Compound & Symmetry & Theory & Remark & Total magnetic moment per atom [μB per atom] & measured \\
\hline
PbAuO2 & P-1 & DFT-r2SCAN & - & 0.00 & - \\
magnesium manganese(III) oxide (MgMn$_{2}$O$_{4}$) & P4$_{1}$22 & DFT-r2SCAN & the magnetic order is undecided & 0.29 & MgMn2O4 (phase not stated): saturation moment per atom = 0.029 μB (4.2 K, approximate) \\
Li$_{12}$Ba$_{4}$La & P$\bar{6}$m2 & DFT-r2SCAN & - & 0.00 & - \\
CaCuAlN$_{2}$ & P2/m & r2SCANh & - & 0.00 & - \\
SrLaCr$_{2}$O$_{6}$ & P1 & r2SCAN+U & - & 0.00 & - \\
NaLu$_{2}$NF$_{4}$ & C2/c & DFT-r2SCAN & - & 0.00 & - \\
BeAlSiO$_{4}$F & Cc & DFT-r2SCAN & - & 0.00 & - \\
potassium yttrium double sulfate (KY(SO$_{4}$)$_{2}$) & P$\bar{3}$m1 & DFT-HSE06 & - & 0.00 & - \\